First-principles data

crystal & symmetry & method & remark & result \\
\hline
BrGeLaO2 & I4mm, tetragonal & revTPSS & - & ΔH_f -2.22 eV/atom \\
C3Nb3Ta & R3m, rhombohedral & MACE-MPA-0 (machine-learned potential) & without LO-TO splitting & highest phonon wavenumber at q = 0 (without LO–TO splitting) 624 cm^-1 \\
Mg2Cd5S5Se2 & R3m & PET-OMAD-S (machine-learned potential) & - & lowest zone-center optical phonon frequency (negative if imaginary) 37.69 cm^-1 \\
Ag2As2CuFeO8 & P-4, tetragonal & HSE06 & doubtful: it relaxed to a cell whose proportions differ from the given one's by over 8% & ΔH_f -1.03 eV/atom \\